Computed values

According to PBEsol, Rb2KCu3P2 (space group R-3m) has a compression modulus of 27 GPa.
According to TASK, Nb substituting for Zr (next to 6 S) in Zr2Sn3S7Se3 (space group P1) (1 in 4) has a M_tot per cell of 1 Bohr magnetons and a maximum local spin moment of 0.624 Bohr magnetons.
According to HSE06, the (100) surface of Ag2CuSnTe4 (space group I-42m) (9.2 Å film) has a near-Fermi-level density of states (DOS, window half-width ≈ 0.2 eV) of 0.306 states/eV per atom.
According to rSCAN, ZrMoSi (space group Pnma) has a near-Fermi-level density of states (DOS, window half-width ≈ 0.4 eV) of 0.439 states/eV per atom.
According to HSEsol, the neutral F vacancy in RbAuF₆ (space group R3̄) (24-site supercell) has a computed largest eigenvalue gap in the neighborhood of the Fermi level of 3.019 eV, a computed occupied-unoccupied gap of 3.019 eV, a M_tot per cell of 1 Bohr magnetons and a maximum local spin moment of 0.461 Bohr magnetons.
At the WC level, the (100) surface of HPN2 (space group P212121) (7.0 Å film) (remark: doubtful: it includes the strain energy of another functional's geometry) shows a γ_surf of 1.9 J m-2.
According to MS-B86bl, MoPt₂Se₄STe (space group P1) (remark: doubtful: it includes the strain energy of another functional's geometry) has a ΔHf of -0.2 eV atom⁻¹.
According to r2SCAN+rVV10, BaAgBiTe₃ (space group P2₁/m) has a ΔHf of -0.8 eV atom⁻¹.
At the r2SCAN level, Hg substituting for Al (site 3 of 3) in Sc2InAl3N6 (space group Pmm2) (1 in 12) shows a ΔE_sub of 7.3 eV.
At the WC level, Nb replacing Zr in ScZrF₆ (space group Fm3̄m) (1-in-4 replacement) (remark: doubtful: it includes the strain energy of another functional's geometry) shows a ΔE_sub of 3.3 eV.
At the vdW-DF-cx level, WN (space group Cmcm) shows a computed energy gap of 0.0 eV.
At the PBEsol level, a neutral Y antisite on the La site in La₆YSe₈ (space group I4/mmm) (30-atom cell, chemical potentials of the pure elements) shows a formation energy E_f of 0.4 eV.
At the LDA level, Mg₂GeO₄ (space group P3̄m1) shows a harmonic average of the effective mass of holes over crystal directions of 8.171 m₀.
At the r2SCAN+D3(BJ) level, a neutral Rh vacancy in CaMg8Rh4 (space group C2/m) (26-atom cell, from the pure elements) (remark: doubtful: it includes the strain energy of another functional's geometry) shows a formation energy E_f of 2.1 eV.
At the PBEsol level, a (001) slab of MnAl₂Ge (around 8 Å in thickness, indices relative to the ordered structure's axes, outermost Al exchanged for Tl) shows a total magnetic moment per atom of 0.6 μB/atom.
At the r2SCAN level, the neutral Mg vacancy (site 2 of 2) in Mg₃Ga₂Si₃N₈ (space group P4̄) (32-site supercell) shows a mean outward relaxation of the nearest neighbours around the defect of 0.218 Å and a largest displacement of a host atom of 0.221 Å.
At the PBEsol level, P replacing B in AlB2-type TiB₂ (1-in-16 replacement) shows a ΔE_sub of 2.5 eV.
According to r2SCAN, MnCo₂Sn (space group Fm3̄m) has a near-Fermi-level density of states (DOS, window half-width ≈ 0.4 eV) of 0.545 states/eV per atom, a spin polarization near the Fermi level of 1.07 % and a maximum local spin moment of 3.460 Bohr magnetons. In the lab, it shows an ordered moment of 3.6 μB (L2_1, for Mn).
At the r2SCAN level, the (110) half-Heusler MgCuSb surface (t_film = 6.5 Å) shows a mean nearest-neighbor separation of 2.603 Å, a film thickness (nucleus to nucleus) of 4.715 Å and a min. internuclear distance of 2.504 Å.
According to HSE06, the (010) Ba₄SbBr₅ surface (space group C2/m) (t_film = 9.8 Å) has a computed energy gap of 1.9 eV.
According to LDA, a neutral H interstitial in Zn4Se3Te (space group Pmm2) (32-atom cell, from the pure elements) (remark: doubtful: it includes the strain energy of another functional's geometry) has a formation energy E_f of 1.7 eV.
At the r2SCAN level, As replacing Ge in Ti₄AlGeC₂ (space group P6̄m2) (1-in-4 replacement) shows a cell parameter a of 3.079 Å, a lattice parameter c of 13.24 Å, an average distance from the impurity site to the 12 nearest atoms of 2.900 Å and a change in average atomic volume of -0.064 %.
According to PET-OMat-S (machine-learned potential), Ag₂PbMnCl₆ (space group R3̄) has a Hill shear modulus of 5.39 GPa, a modulus of elasticity (Hill average) of 15.28 GPa, a single-crystal elastic constant C11 of 47.14 GPa, a single-crystal elastic constant C12 of 28.20 GPa, a single-crystal elastic constant C13 of 24.72 GPa and a single-crystal elastic constant C33 of 33.49 GPa.
According to HSE06, Fe₃Pt (space group I4/mmm) (remark: doubtful: the run may have ended in a false, metastable or unconverged electronic or spin state) has a near-Fermi-level density of states (DOS, window half-width ≈ 0.2 eV) of 0.435 states/eV per atom, a spin polarization near the Fermi level of -56.44 % and a maximum local spin moment of 3.252 Bohr magnetons. When Fe3Pt (Cu3Au type, Pm-3m) is measured, the ordered moment is 2.7 μB (for Fe, 4.2 K, atomically ordered).